Simulation summary

crystal & space group & system & method & remark & result \\
\hline
corundum-type Ga$_{2}$O$_{3}$ & - & As$_\text{O}$ center, charge state +5, off-site As (interstitial–vacancy-like), free-carrier scattering neglected, defect concentration 1×10²⁰ cm⁻³ & PBEsol (partly with r2SCAN force constants) + T-matrix and Boltzmann transport & the same calculation in r2SCAN missed its lab check on dopants that give free carriers & mean phonon-defect scattering rate from the mass change alone (1.5 THz) 0.20 ns⁻¹; mean phonon-defect scattering rate from the mass change alone (2 THz) 0.71 ns⁻¹; mean phonon-defect scattering rate from the mass change alone (3 THz) 5.1 ns⁻¹; mean phonon-defect scattering rate from the mass change alone (4 THz) 11 ns⁻¹; mean phonon-defect scattering rate from the mass change alone (6 THz) 15 ns⁻¹; mean phonon-defect scattering rate from the mass change alone (8 THz) 20 ns⁻¹ \\
rhombohedral ZnInGaO$_{4}$ & #160 & Fe$_\text{In}$ center, ordered supercell, q = 0, 5 unpaired spins, defect density 1e20 cm⁻³ & HSE06 (partly with r2SCAN force constants) + T-matrix and Boltzmann transport & the same calculation in r2SCAN missed its lab check; leaves out scattering by the defect's spin or reorientation; the real, disordered material conducts heat much less well & mean phonon-defect scattering rate from the mass change alone (3 THz) 11 ns⁻¹ \\